1. otherwise H-covered Si(001)-2×1, band of the symmetric Si-H stretch of SiH2 bonded to Ge and Si (one mode per cell) at the reacting site after the step Si2H6(g) → Si2H5* + H* (at the two atoms of one dimer (bare Si and bare Ge)), 2.4 nm² cell: r²SCAN+rVV10 (remark: the product may have lower forms) harmonic vibrational frequency 2175 cm⁻¹, 0→1 transition wavenumber (Morse oscillator estimate) 2097 cm⁻¹, harmonic frequency with H replaced by D 1557 cm⁻¹
2. quartz (SiO2) [P3221], H–Hf defect pair (H_i–Hf_Si), charge -1, C1 symmetry, local vibrational mode: the 2nd highest of 4: HSE06 at r²SCAN's lattice harmonic frequency calculated in the 72-atom host supercell with one k-point 1407 cm⁻¹